Ti(N(CH3)2)2(NH3) adsorbed on N/Ti-terminated TiN(100) by rev-vdW-DF2 => nearest surface N distance from adsorbate Ti 1.93 Å, shortest adsorbate-surface Ti-Ti bond length 2.77 Å, nearest surface Ti distance from adsorbate N 2.28 Å, max. Ti-N bond length (adsorbate) 2.27 Å, intra-adsorbate C–N bond length 1.46 Å
bare W(110) vs. amorphous Si3N4, NH2 and NH densities 4.3 and 4.3 nm⁻², initial uptake of Mo(CO)6 after the inhibitor butanal (100 Pa; a layer with a one-molecule gap in each cell wherever it stays), 10 Pa precursor partial pressure by transition-state theory on optB88-vdW//r²SCAN+rVV10 (no better than guessing on published processes) (remark: r2SCAN+rVV10 missed its lab check on sticking probabilities; first steps on ideal surfaces, not a film's selectivity; one patch of a glass that a learned potential made; the slab has a lower form; this approach missed its lab check on selectivity; uptake on W(110) may be too high) => decadic logarithm of the uptake rate ratio r(W(110))/r(Si3N4) at 150 °C 10.4, decadic logarithm of the uptake rate ratio r(W(110))/r(Si3N4) at 250 °C 9.2, decadic logarithm of the uptake rate ratio r(W(110))/r(Si3N4) at 350 °C 8.4
initially bare Al(111), after adsorbing 10.9 S per nm², 0.83 nm² cell by rev-vdW-DF2//r²SCAN+rVV10 (remark: a rebuilt layer, which a real surface needn't reach; r2SCAN+rVV10 missed its lab check on level shifts) => electronic work function 4.68 eV, change in work function from the unmodified surface 0.44 eV
splitting of a free SiCl2I2 molecule into neutral SiCl2I and I fragments by PBE0-D3(BJ)//ωB97X-D3(BJ) (remark: not checked against measurements) => bond strength (BDE, 0 K) 2.95 eV
Si(100) 2×1 with both atoms of every dimer bearing one H, etch step (*Si)2(*SiH)SiF + HF(g) + NH3(g) → (*Si)(*SiH)SiF2 + *SiH + NH3(g) (HF breaking the Si-Si back bond, with NH3 as the proton's relay), 1.18 nm² slab cell by rev-vdW-DF2//r²SCAN+rVV10 (remark: r2SCAN+rVV10 missed its lab check on barriers) => activation energy from the adsorbed state 0.83 eV, transition-state energy vs. reactants at infinite separation -0.13 eV, backward barrier from the adsorbed product state 0.85 eV
oxygen vacancy in TiN(001)/m-HfO2(010)/TiN(001) stack with 3.7 extra O atoms per nm², in m-HfO2, 7.0 Å from the outermost atomic plane of the electrode at interface 1, coordinated by 4 Hf, 9.4×10¹³ cm⁻² by LAK (remark: one site in one model) => charge state adopted at the electrode's Fermi energy 2 e, number of electrons the electrode gains from the defect, from Bader analysis 1.11
gaseous Pt(OH), name: hydroxoplatinum by binary-encounter-Bethe (BEB) theory on Hartree-Fock orbitals with an ωB97M-V threshold (remark: not checked against measurements; Hartree-Fock's electronic state may differ from DFT's) => ⟨σ_ion v⟩ for Maxwellian electrons at kT_e = 2 eV 2.4e-16 m³/s, ⟨σ_ion v⟩ for Maxwellian electrons at kT_e = 3 eV 1.9e-15 m³/s, ⟨σ_ion v⟩ for Maxwellian electrons at kT_e = 5 eV 1.2e-14 m³/s, ⟨σ_ion v⟩ for Maxwellian electrons at kT_e = 10 eV 5.8e-14 m³/s
elementary step *IrCl3 + *SiH3 → *IrCl2 + *SiH3Cl on the Ir(111) surface by r²SCAN+rVV10//rev-vdW-DF2 (remark: this method puts whole depositions too far uphill; a bond is so stretched that an adsorbate may be little more than its pieces) => ΔE_rxn (species adsorbed separately) 0.71 eV
iridium–ligand bond scission Ir(CH3C(O)CHC(CH2)O)* → Ir* + CH3C(O)CHC(CH2)O* on Al/Ir-terminated IrAl(110) by optB88-vdW//rev-vdW-DF2 (remark: the same calculation in rev-vdW-DF2 missed its lab check; an earlier saddle may be higher; the saddle is mainly another motion than the bond's breaking) => activation energy from the adsorbed reactant 1.26 eV
fragmentation of surface-bound CH2NC into CH2 and CN adsorbates on NiSi(010) (Ni and Si in the terminating layer, unit cell edges b < a < c) by optB88-vdW//rev-vdW-DF2 (remark: the same calculation in rev-vdW-DF2 missed its lab check) => activation energy from the adsorbed reactant 1.06 eV
SiMe3F adsorbed on amorphous Al2O3 with 7.2 OH per nm², coverage 0.90 per nm², intact by r²SCAN+rVV10 (remark: not checked against measurements; one small patch, and a learned potential made the glass; the surface is metastable, as it has a lower form) => ΔE_ads (negative means binding) -0.83 eV
Nb_S defect in a free-standing 2H-MoS2 monolayer by HSE06 (remark: such values missed their lab check) => E(1+/0) - E_VBM 0.94 eV, E_CBM - E(1+/0) 1.29 eV, (+1/0) charge transition level relative to the vacuum level -5.44 eV, E(0/1−) - E_VBM 2.31 eV, E_CBM - E(0/1−) -0.09 eV, (0/-1) charge transition level relative to the vacuum level -4.06 eV
clean InP(110) surface, surface In atom (bonded to 3 P, and to O of the adsorbate; 0.5 Å below the adsorbate-free surface's top heavy atom) beside intact adsorbed acetylacetone (enol), at a coverage of 0.68/nm² by r²SCAN ΔSCF on r²SCAN+rVV10 geometries (remark: its lab check passed, but had no case like this; its calibration, in a metal, may not carry over) => indium 3d5/2 ionisation energy referred to the adsorbate-free surface's vacuum level after calibration against a single measured line 449.38 eV
IrSi (Pnma), N diffusing interstitially by r²SCAN+rVV10 on rescaled r²SCAN geometries (remark: not checked against measurements; reaching this path from the most stable site may cost more) => classical energy barrier to three-dimensional migration (no ZPE) 1.60 eV, migration energy Em for three-dimensional diffusion including r2SCAN ZPE 1.56 eV
clean Mo(110), ordered monolayer of the phosphonic acid C2H7O3P (R-PO(OH)2 → RPO3H* + ½ H2, R = ethyl), 4.77 × 10¹⁴ molecules/cm², 1 per cell by BEEF-vdW on rev-vdW-DF2 geometries (remark: not checked against measurements) => ΔE_rxn per molecule (vs uncoated surface + gas, negative if favourable) -2.35 eV, work function of the surface without the monolayer 4.79 eV
Be-doped GaN in the planar-constrained layered hexagonal phase (18.8% cation substitution, compensating vacancies at 6.25% of N sites), cell and ions relaxed to zero stress, single Ga39Be9N45 SQS cell by r²SCAN+rVV10 => mean Bader charge on Ga atoms 1.69 e, mean Bader charge on Be atoms 1.73 e, mean Bader charge on N atoms -1.81 e